Simulation summary

CaIrFeGe2 (I-4m2)
functional: HSE06 hybrid DFT
remark: doubtful: it includes the strain energy of another functional's geometry
ΔHf: -0.44 eV atom⁻¹

ScTiPd2 (P4/mmm)
functional: r2SCAN meta-GGA
ΔHf: -0.69 eV atom⁻¹

TlWOBr4 (C2/m, no. 12), neutral vacancy on the oxygen sublattice (V_{O}), 28-atom cell, from the pure elements
functional: HSE06 hybrid DFT
remark: doubtful: it includes the strain energy of another functional's geometry
E_f: 5.20 eV

VMgN2(10-10) surface (R-3m, no. 166), 6.7 Å film
functional: DFT (PBEsol)
average DOS within approximately ±0.2 eV of the Fermi level: 0.376 states/eV per atom
degree of spin polarisation around EF: 13.31 %
maximum atom-resolved spin moment: 0.822 μB

wurtzite MgTe, phosphorus-for-magnesium substitution (P_{Mg}), 1 in 24
functional: r2SCAN meta-GGA
net magnetic moment of the simulation cell (spin only): 1 μB
maximum atom-resolved spin moment: 0.494 μB

SrCaZn2Sn2 (P3m1), (11-20) surface, 9.3 Å film
functional: HSE06 hybrid DFT
remark: doubtful: it includes the strain energy of another functional's geometry
surface energy γ: 0.82 J m⁻²

Al2Co8WTi (P3m1, no. 156), neutral titanium antisite on the cobalt site (Ti_{Co}) (site 2 of 4), 36-atom cell
functional: BEEF-vdW
average DOS within approximately ±0.4 eV of the Fermi level: 1.300 states/eV per atom
degree of spin polarisation around EF: -22.64 %
net magnetic moment of the simulation cell (spin only): 19.59 μB
maximum atom-resolved spin moment: 1.351 μB

AgZrHf(100) surface (I4mm, no. 107), 6.4 Å film
functional: TM
WF: 3.54 eV

NiUBa2O6 (Fm-3m, no. 225)
functional: HISS
magnetization M: 0.20 μ_B/atom

AgZr2Se4 (I41/amd, no. 141), lithium-for-silver substitution (Li_{Ag}), 1 in 4
functional: PET-OMat-S (machine-learned potential)
substitution energy: -1.88 eV

Al2Nb2Ti3C3 (R3m, no. 160)
functional: DFT (PBEsol)
average DOS within approximately ±0.4 eV of the Fermi level: 0.347 states/eV per atom

Ag5Pt(10-10) surface (P-62m, no. 189), 8.5 Å film
functional: DFT (PBEsol)
WF: 4.35 eV

CrLaCl2F4 (I4/mmm, no. 139)
functional: optPBE-vdW
remark: doubtful: the cell and its end members may not have kept one structure
excess enthalpy over a mechanical mixture of Fm-3m LaCrF6 and Fm-3m LaCrCl6: -15.98 meV/atom

Co3Pt4Ni (I4/mmm), (100) surface, 5.7 Å film
functional: r2SCAN meta-GGA
average DOS within approximately ±0.2 eV of the Fermi level: 0.795 states/eV per atom
degree of spin polarisation around EF: -62.74 %
maximum atom-resolved spin moment: 2.282 μB

Al4AuPtBa2, (010)-cut slab, about 8 Å thick (on the ordered crystal's own axes), with In for the outermost Al
functional: HISS+SOC
calculated band gap Eg: 0.00 eV

PdLaMg2(001) surface (Cmcm, no. 63), 12.4 Å film
functional: MVS
average DOS within approximately ±0.2 eV of the Fermi level: 0.374 states/eV per atom